Calculated properties

| Formula | Symmetry | System | Method | Remark | Result | lab value |
|---|---|---|---|---|---|---|
| pyrochlore lanthanum hafnate (211) | Fd-3m, No. 227 | - | r2SCAN | - | surface energy 1.85 J/m2 | - |
| tantalum hemicarbide | R-3m, No. 166 | - | r2SCAN | - | net magnetic moment 0.00 μB/atom | - |
| MgHgSe2 | Pmn2_1, No. 31 | - | HSE06 | - | calculated least direct gap 1.32 eV; calculated band gap with spin-orbit coupling 1.26 eV | - |
| rubidium metatitanate | Cmcm, No. 63 | - | r2SCAN+rVV10 | - | density 4.31 g/cm³; energy above competing phases -52 meV/atom; cohesive energy 5.20 eV/atom | - |
| NbMoO4 | Cmmm | - | r2SCAN | - | net magnetic moment 0.00 μB/atom | - |
| HfZr4N5 | I4/m, No. 87 | ion: H, by: interstitial, directions: 1 | a learned potential (on structures that it relaxed and DFT didn't) | - | migration barrier for interstitial H along the easiest path, by a learned potential 1.40 eV | - |
| Mn4Ta2O9 | P-3c1, No. 165 | neutral point defect Vac_O, under oxygen-rich conditions | r2SCAN | - | formation energy 5.62 eV | - |
| Er3Zr2Sn4 | P2_1/c, No. 14 | NSP calculation | r2SCAN | - | density 8.47 g/cm³; states at Fermi level 0.569 per eV per atom | - |
| antifluorite sodium oxide | - | - | HSE06 | - | calculated least direct gap 3.50 eV | - |
| cubic antiperovskite manganese copper nitride | - | - | r2SCAN | the magnetic order is undecided | largest atomic moment 3.19 μB; magnetisation 2.04 T; size of the spin polarisation at Fermi level 6 %; lead of parallel spins over the best other order 2 meV per magnetic atom | Mn3CuN (tetragonal, P4/mmm): ordered moment 1.12 μB (for Mn, Mn III site, approximate) |
| orthorhombic Sb2Se3 | Pnma | - | r2SCAN | - | shear modulus 10 GPa; Young's modulus 26 GPa | - |
| Gd2BiO2 (102) | I4/mmm, No. 139 | - | r2SCAN+rVV10 | - | surface energy 1.02 J/m2 | - |
| L12 Cu3Al (221) | - | - | r2SCAN | - | work function 4.64 eV | - |
| wolframite-type ScNbO4 | P2/c | (111) surface | r2SCAN | - | surface energy 1.27 J/m2 | - |
| Ac2Ni2Cl | R-3m | (0001) surface | RPBE | on the Ac side of (0001), next to Ac | barrier to splitting gaseous H2 in RPBE 0.30 eV; transition-state energy for splitting H2 in RPBE 0.30 eV; energy of H2's fragments side by side in RPBE -0.74 eV | - |
| Zr5CuSn3 (11-22) | P6_3/mcm, No. 193 | - | r2SCAN | - | surface energy 1.59 J/m2 | - |